| compound | method | calculated bandgap energy [eV] |
|---|---|---|
| Ca3Ga2Si3O12 garnet | HSE06 | 6.51 |